First-principles data

## PaPuCl5 [P21/m]
r2SCAN+rVV10 results
hole effective mass along the b axis: 2.9 mₑ
m*$_h$ (∥ [101]): 14 mₑ

## SrCa$_2$PbCl$_8$ [P2/m, No. 10]
r2SCAN+rVV10 results
hole effective mass at 10° from [10−1]: 0.75 mₑ
hole effective mass along the b axis: 1.9 mₑ
hole effective mass at 12° from [101]: 4.0 mₑ

## NiPdO3 [R-3]
r2SCAN+U results
in-plane (ab) hole effective mass: 3.3 mₑ
hole effective mass along c: 4.8 mₑ

## InRuO$_4$ [P2/c, No. 13]
r2SCAN results
hole effective mass m$_h$* at 5° from the (100) normal: 1.9 mₑ
m$_h$* (5° from c): 3.5 mₑ
hole effective mass along the b axis: 17 mₑ

## Mg2FeWO6 [P21/c]
r2SCAN+U results
hole effective mass along the b axis: 24 mₑ
hole effective mass m$_h$* at 24° from the (100) normal: 27 mₑ

## TaHSeS [R3m, No. 160]
r2SCAN+rVV10 results
in-plane (ab) hole effective mass: 0.64 mₑ
hole effective mass along c: 1.2 mₑ

## NaHg$_2$F$_5$ [Cmcm, No. 63]
r2SCAN results
hole effective mass along c: 1.6 mₑ
effective mass of holes in the a direction: 4.7 mₑ
hole effective mass along the b axis: 15 mₑ

## FrLiPo [P4/nmm, No. 129]
r2SCAN+rVV10 results
in-plane (ab) hole effective mass: 0.72 mₑ
hole effective mass along c: 3.3 mₑ